DFT results

## MgSiB$_4$ (space group Immm)
RPA@r2SCAN results
ΔE vs. P6/mmm order: -27.71 meV per atom